- AuCu3-type ScIn3, at the r2SCAN equilibrium geometry: PBEsol + Boltzmann transport with a constant mean free path (remark: the same calculation in r2SCAN missed its lab check) low-field ordinary Hall constant at 295 K (positive if hole-like) -1.02 ×10⁻¹⁰ m³/C
- pararammelsbergite (NiAs2), r2SCAN-optimized geometry with lattice parameters a < b < c: PBEsol + Boltzmann transport with a constant relaxation time (remark: the same calculation in r2SCAN missed its lab check on Hall coefficients for a constant mean free path; a component's sign depends on the scattering that is assumed) normal Hall coefficient at 295 K (low field along a, negative for n-type conduction) -14.4 ×10⁻¹⁰ m³/C, ordinary Hall coefficient R0 at 295 K in a weak field parallel to b (negative for electron-like carriers) -7.00 ×10⁻¹⁰ m³/C, ordinary Hall coefficient R0 in the low-field limit (T = 295 K, H ∥ c, negative for electrons) -6.26 ×10⁻¹⁰ m³/C, orientation-averaged normal Hall coefficient at 295 K (low field, negative for n-type conduction) -9.23 ×10⁻¹⁰ m³/C
- antifluorite Ir2P: PBEsol + Boltzmann transport with electron-phonon scattering (remark: the same calculation in r2SCAN missed its lab check on Hall coefficients for a constant mean free path; the lattice has imaginary phonons at 295 K in one or more functionals) low-field ordinary Hall constant at 295 K (positive if hole-like) 1.93 ×10⁻¹⁰ m³/C, 295 K carrier Hall mobility (phonon scattering only) 46 cm²/(V s)
- Lu3SnC (Pm-3m, No. 221), at the r2SCAN equilibrium geometry: LAK + Boltzmann transport with a constant mean free path (remark: the same calculation in r2SCAN missed its lab check) low-field ordinary Hall constant at 295 K (positive if hole-like) -6.58 ×10⁻¹⁰ m³/C
- LuZn2 (Imma), r2SCAN structure, axes a < b < c: r2SCAN + SOC + Boltzmann transport with a constant mean free path (remark: the same calculation in r2SCAN missed its lab check) normal Hall coefficient at 295 K (low field along a, negative for n-type conduction) -2.15 ×10⁻¹⁰ m³/C, ordinary Hall coefficient R0 at 295 K in a weak field parallel to b (negative for electron-like carriers) 3.52 ×10⁻¹⁰ m³/C, ordinary Hall coefficient R0 in the low-field limit (T = 295 K, H ∥ c, negative for electrons) 1.68 ×10⁻¹⁰ m³/C, orientation-averaged normal Hall coefficient at 295 K (low field, negative for n-type conduction) 1.02 ×10⁻¹⁰ m³/C
- LuNi2 Laves phase (Fd-3m, No. 227), at the r2SCAN equilibrium geometry: PBEsol + Boltzmann transport with a constant mean free path (remark: the same calculation in r2SCAN missed its lab check) low-field ordinary Hall constant at 295 K (positive if hole-like) 1.06 ×10⁻¹⁰ m³/C
- BaPt (P6_3/mmc, No. 194), at the r2SCAN equilibrium geometry: LAK + Boltzmann transport with a constant mean free path (remark: the same calculation in r2SCAN missed its lab check; a component's sign depends on the scattering that is assumed) normal Hall coefficient at 295 K (low field along a, negative for n-type conduction) -3.32 ×10⁻¹⁰ m³/C, ordinary Hall coefficient R0 in the low-field limit (T = 295 K, H ∥ c, negative for electrons) 10.9 ×10⁻¹⁰ m³/C, orientation-averaged normal Hall coefficient at 295 K (low field, negative for n-type conduction) 1.41 ×10⁻¹⁰ m³/C
- BaRh2Ge2 (I4/mmm, No. 139), at the r2SCAN equilibrium geometry: PBEsol + Boltzmann transport with a constant mean free path (remark: the same calculation in r2SCAN missed its lab check; the mean Hall coefficient's sign depends on the scattering that is assumed) normal Hall coefficient at 295 K (low field along a, negative for n-type conduction) 7.43 ×10⁻¹⁰ m³/C, ordinary Hall coefficient R0 in the low-field limit (T = 295 K, H ∥ c, negative for electrons) -18.1 ×10⁻¹⁰ m³/C, orientation-averaged normal Hall coefficient at 295 K (low field, negative for n-type conduction) -1.06 ×10⁻¹⁰ m³/C
- Lu5In3 (P6_3/mcm, No. 193), at the r2SCAN equilibrium geometry: LAK + Boltzmann transport with a constant mean free path (remark: the same calculation in r2SCAN missed its lab check; a lower, magnetic state may exist; a component's sign depends on the scattering that is assumed) normal Hall coefficient at 295 K (low field along a, negative for n-type conduction) 3.64 ×10⁻¹⁰ m³/C, ordinary Hall coefficient R0 in the low-field limit (T = 295 K, H ∥ c, negative for electrons) -1.47 ×10⁻¹⁰ m³/C, orientation-averaged normal Hall coefficient at 295 K (low field, negative for n-type conduction) 1.94 ×10⁻¹⁰ m³/C
- CsTe2O6 (Fd-3m, No. 227), at the r2SCAN equilibrium geometry: r2SCAN + SOC + Boltzmann transport with a constant relaxation time (remark: the same calculation in r2SCAN missed its lab check on Hall coefficients for a constant mean free path; its Fermi surface is small, so slight doping could change this greatly; the mean Hall coefficient's sign depends on the scattering that is assumed) low-field ordinary Hall constant at 295 K (positive if hole-like) -20.1 ×10⁻¹⁰ m³/C
- A7 P (R-3m), r2SCAN structure: PBEsol + Boltzmann transport with a constant mean free path (remark: the same calculation in r2SCAN missed its lab check; without dispersion, so weakly bound layers or chains may lie too far apart; the mean Hall coefficient's sign depends on the scattering that is assumed) normal Hall coefficient at 295 K (low field along a, negative for n-type conduction) -5.79 ×10⁻¹⁰ m³/C, ordinary Hall coefficient R0 in the low-field limit (T = 295 K, H ∥ c, negative for electrons) -11.4 ×10⁻¹⁰ m³/C, orientation-averaged normal Hall coefficient at 295 K (low field, negative for n-type conduction) -7.65 ×10⁻¹⁰ m³/C
- Cu2GeS3 (Imm2, No. 44), after r2SCAN structural relaxation, unit cell with a < c < b: PBEsol + Boltzmann transport with a constant relaxation time (remark: the same calculation in r2SCAN missed its lab check on Hall coefficients for a constant mean free path; its Fermi surface is small, so slight doping could change this greatly; it has a gap, or nearly one, in some functional, so may be no metal; a component's sign depends on the scattering that is assumed; so anisotropic that a polycrystal's value can lie far from the mean) normal Hall coefficient at 295 K (low field along a, negative for n-type conduction) -311 ×10⁻¹⁰ m³/C, ordinary Hall coefficient R0 at 295 K in a weak field parallel to b (negative for electron-like carriers) -26.4 ×10⁻¹⁰ m³/C, ordinary Hall coefficient R0 in the low-field limit (T = 295 K, H ∥ c, negative for electrons) -222 ×10⁻¹⁰ m³/C, orientation-averaged normal Hall coefficient at 295 K (low field, negative for n-type conduction) -187 ×10⁻¹⁰ m³/C
- rock salt ScBi, at the r2SCAN equilibrium geometry: LAK + Boltzmann transport with a constant relaxation time (remark: the same calculation in r2SCAN missed its lab check on Hall coefficients for a constant mean free path; without dispersion, so weakly bound layers or chains may lie too far apart; the mean Hall coefficient's sign depends on the scattering that is assumed) low-field ordinary Hall constant at 295 K (positive if hole-like) 11.8 ×10⁻¹⁰ m³/C
- BaNb4O6 (P4/mmm, No. 123), at the r2SCAN equilibrium geometry: r2SCAN + SOC + Boltzmann transport with a constant relaxation time (remark: the same calculation in r2SCAN missed its lab check on Hall coefficients for a constant mean free path) normal Hall coefficient at 295 K (low field along a, negative for n-type conduction) -3.75 ×10⁻¹⁰ m³/C, ordinary Hall coefficient R0 in the low-field limit (T = 295 K, H ∥ c, negative for electrons) 0.344 ×10⁻¹⁰ m³/C, orientation-averaged normal Hall coefficient at 295 K (low field, negative for n-type conduction) -2.38 ×10⁻¹⁰ m³/C
- Pb (Fm-3m), r2SCAN structure: r2SCAN + Boltzmann transport with a constant relaxation time (remark: this method missed its lab check on Hall coefficients for a constant mean free path; the mean Hall coefficient's sign depends on the scattering that is assumed) low-field ordinary Hall constant at 295 K (positive if hole-like) -0.155 ×10⁻¹⁰ m³/C
- Ta3AlC2 (P6_3/mmc, No. 194), at the r2SCAN equilibrium geometry: HSE06 + Boltzmann transport with a constant mean free path (remark: the same calculation in r2SCAN missed its lab check; this method found a gap on its coarse mesh, which may be false) normal Hall coefficient at 295 K (low field along a, negative for n-type conduction) 8.64 ×10⁻¹⁰ m³/C, ordinary Hall coefficient R0 in the low-field limit (T = 295 K, H ∥ c, negative for electrons) -65.3 ×10⁻¹⁰ m³/C, orientation-averaged normal Hall coefficient at 295 K (low field, negative for n-type conduction) -16.0 ×10⁻¹⁰ m³/C